| Formula | System | Theory | Remark | Result |
|---|---|---|---|---|
| SiH<sub>2</sub>Cl(ads) → SiHCl(ads) + H(ads) on the Mo(110) surface | - | harmonic transition-state theory on rev-vdW-DF2 | this method missed its lab check on barriers | base-10 logarithm of the forward reaction rate constant in s⁻¹ at 200 °C 11.6; base-10 logarithm of the forward reaction rate constant in s⁻¹ at 300 °C 11.8; base-10 logarithm of the forward reaction rate constant in s⁻¹ at 400 °C 12.0; log10 of the reverse rate constant in s⁻¹ at 300 °C, per site at unit coverages 8.3 |
| amorphous Ga2O3 | Ga atom (neighbours O at 1.82, 1.88 and 1.88 Å; nearest metal Ga at 3.15 Å; 1.83 Å from the defect) with the most spin in its sphere at an O vacancy (charge +1; the missing O was bonded to 3 Ga; nearest metals Ga at 1.8 Å, Ga at 1.9 Å, Ga at 2.2 Å, Ga at 3.4 Å and Ga at 3.5 Å) | HSE06 on r2SCAN geometries | a learned potential made the glass; this form is never the stable one in HSE06 | atomic s spin population ρ<sub>s</sub> in the PAW sphere 0.131 electrons; p component of the local spin magnetization in the PAW sphere 0.121 electrons; d-orbital spin population in the atom's PAW sphere 0.008 electrons |
| polar Pca2_1 HfO<sub>2</sub>(001) slab between the B faces of two TiB<sub>2</sub>(0001) electrodes shorted together | 8 cation layers thick, AlB<sub>2</sub>-type TiB<sub>2</sub> strained to match the film, single domain with abrupt interfaces, polarization relative to cubic fluorite, layers numbered along the polarization direction | r2SCAN+rVV10 | not checked against measurements | DOS(E<sub>F</sub>) of cation plane 1 0.053 per eV per cation; DOS(E<sub>F</sub>) of cation plane 2 0.0023 per eV per cation; DOS(E<sub>F</sub>) of cation plane 3 0.00012 per eV per cation; DOS(E<sub>F</sub>) of cation plane 4 1e-05 per eV per cation; DOS(E<sub>F</sub>) of cation plane 5 2.3e-05 per eV per cation; DOS(E<sub>F</sub>) of cation plane 6 0.00029 per eV per cation |
| dried a-SiO<sub>2</sub> with strained, exposed Si atoms and 1.4 free OH groups per nm² | surface Si atom (bonded to 3 O, and to O of the adsorbate; 3.1 Å below the adsorbate-free surface's top heavy atom) beside reacted MeCHO (inserted into a surface Si-O bond), at a coverage of 0.69/nm² | r2SCAN+rVV10 | one small patch, and a learned potential made the glass; the surface is metastable, as it has a lower form; other products may be lower | shortest Si-O bond distance 1.62 Å; longest Si–O bond 1.63 Å; r(Si_surf–O_ads) 1.63 Å |
| amorphous In2O3 | In atom (bonded to 5 O at 2.01 to 2.26 Å), defect-free, quenched sample 3 | r2SCAN with semicore states | such values missed their lab check, which had only other elements; a learned potential made the glass | ¹¹⁵In nuclear quadrupole coupling constant (C_Q) -243 MHz |
| the reaction Ti(NH2)CpCl2* → Ti(HCl)Cp(NH)Cl* on N/Ti-terminated TiN(100) | - | harmonic transition-state theory on r2SCAN+rVV10//rev-vdW-DF2 | the same calculation in rev-vdW-DF2 missed its lab check on barriers; no saddle, and the path may rise further | base-10 logarithm of the forward reaction rate constant in s⁻¹ at 200 °C -31.9; base-10 logarithm of the forward reaction rate constant in s⁻¹ at 300 °C -23.4; base-10 logarithm of the forward reaction rate constant in s⁻¹ at 400 °C -17.4 |
| p(2×2) asymmetric-dimer reconstruction of clean Ge(100) | O atom (bonded to H and C; donating an H bond to O) of intact adsorbed acetylacetone (enol), at a coverage of 0.78/nm² | PBEsol ΔSCF on r2SCAN+rVV10 geometries | - | O 1s core-level binding energy (CLBE, from the surface's pre-adsorption vacuum level, aligned to one measured peak) 536.77 eV |
| C dangling bond with three Si neighbors and an added H atom near the polar 4H-SiC/SiO<sub>2</sub> interface in model 3 | 0.9 Å into the 4H-SiC from its (000-1) carbon-face interface with SiO<sub>2</sub> (interface 2) | HSE06 | one site in one model; a lower structure may be missing; this method missed its lab check | hydrogen binding energy (positive when bound, relative to the free atom) for a charge-conserving reaction at q = 0 4.49 eV; hydrogen binding energy referenced to the isolated atom (ε<sub>F</sub> = E<sub>VBM</sub> of 4H-SiC, positive if favorable) 4.49 eV; BE w.r.t. free H atom (positive = bound, midgap E<sub>F</sub> in 4H-SiC) 4.49 eV; energy released on binding a free H atom with the Fermi level at the bottom of the 4H-SiC conduction band 3.17 eV |
| amorphous phase of ZrO<sub>2</sub> | one N2 molecule, energetically preferred site in one glass model, centered 2.19 Å from the nearest atom of the unperturbed network, closest approach N–O at 2.28 Å | rev-vdW-DF2 on r2SCAN+rVV10 geometries | not checked against measurements; a learned potential made the glass; for the intact gas, which may also react with the glass | dissolution energy (referenced to the free gas, negative if favorable) 1.27 eV |
| the reactant complex of the gas-phase protolysis NbF5 + CH3CH(CH3)OH → Nb(CH3CH(CH3)O)F4 + HF | singlet | PW6B95-D3(BJ)//ωB97X-D3(BJ) | not checked against measurements | relative enthalpy ΔH at 298 K (isolated reactants taken as zero) -96.5 kJ mol⁻¹ |
| one Cl atom replacing one O atom in a-InGaZnO<sub>4</sub> at a reduced density of 5.53 g/cm³ | charge -1, as a chloride ion, with two electrons trapped near it, with Cl bonded to Zn at 2.41 Å, Zn at 2.62 Å, In at 2.74 Å | r2SCAN | a learned potential made the glass; in a larger cell the conduction band may take its electrons | highest defect-mode frequency in the harmonic, fixed-host approximation 227 cm⁻¹; QTAIM charge of that Cl atom -0.69 e |
| the gas-phase silylation Rh(CH2CHCH2)(CO)2 + Si2H6 → Rh(SiH3)(CO)2 + SiH3CH2CHCH2 | - | transition-state theory with Eckart tunneling on PW6B95-D3(BJ)//ωB97X-D3(BJ) | not checked against measurements | log10(k<sub>∞</sub>/cm³ molecule⁻¹ s⁻¹) at 100 °C -19.3; log10(k<sub>∞</sub>/cm³ molecule⁻¹ s⁻¹) at 200 °C -18.5; log10(k<sub>∞</sub>/cm³ molecule⁻¹ s⁻¹) at 300 °C -17.9; log10(k<sub>∞</sub>/cm³ molecule⁻¹ s⁻¹) at 400 °C -17.4 |